When monoclinic SrNiSn (space group C2/m, no. 12) is calculated with r2SCAN, the unit cell dimension b is 4.402 Å, the cell parameter along the c axis is 5.686 Å and the nearest-neighbor distance averaged over Sr atoms is 2.906 Å.